{"compound": "HfZr2S6", "space_group": "P-3m1", "method": "DFT (r2SCAN)", "remark": "doubtful: it includes the strain energy of another functional's geometry", "heat of formation [eV per atom]": -1.81}